Computed values

## orthorhombic Nb2Se8TaW (Pmm2, no. 25), neutral interstitial oxygen, 24-atom supercell, elemental reference states
r²SCAN+D3(BJ) results
energy of formation: -1.44 eV

## CdIn2SeTe3 (P1), neutral In-on-Se antisite, 35-atom cell, from the pure elements
optB88-vdW results
remark: doubtful: it includes the strain energy of another functional's geometry
energy of formation: 2.18 eV

## tetragonal CaLa2Pd2 (P4/mbm, no. 127), neutral calcium vacancy defect, 30-atom supercell, elemental reference states
PET-OMAD-S (machine-learned potential) results
energy of formation: 0.72 eV

## monoclinic Fe8GaHf3 (Cm, no. 8), neutral hafnium vacancy defect (next to 12 Fe, 3 Ga and 1 Hf), 36-atom supercell, elemental reference states
GGA-PBEsol results
energy of formation: 4.27 eV

## orthorhombic Cd3MgSeTe3 (Amm2, no. 38), neutral selenium vacancy defect, 32-atom supercell, elemental reference states
HSE results
energy of formation: 3.14 eV

## Cd2Hg2Zn3Te7 (Cm), neutral Cd vacancy (site 1 of 2), 42-atom cell, from the pure elements
PET-MAD-S 1.6 (machine-learned potential) results
energy of formation: 2.29 eV

## tetragonal Ga5ScZn (P4/mmm, no. 123), neutral interstitial gallium, 28-atom supercell, elemental reference states
SevenNet-l3i5 (machine-learned potential) results
energy of formation: 0.34 eV

## Sc2SnAs (R-3m), neutral Sc-on-Sn antisite, 28-atom cell, from the pure elements
PET-OMat-S (machine-learned potential) results
energy of formation: 1.81 eV

## Rb2KNbO4 (I-42m), neutral H interstitial, 32-atom cell, from the pure elements
r²SCAN results
energy of formation: 1.47 eV

## tetragonal Al3Ni2Ta (P4/mmm, no. 123), neutral nickel vacancy defect, 24-atom supercell, elemental reference states
SevenNet-0 (machine-learned potential) results
energy of formation: 1.19 eV

## TaPt9Ga2 (P4/mmm), neutral N interstitial, 24-atom cell, from the pure elements
PET-MAD-S 1.6 (machine-learned potential) results
energy of formation: 2.98 eV

## BaPdSb2 (P21/m), neutral B interstitial, 32-atom cell, from the pure elements
r²SCAN results
energy of formation: 3.11 eV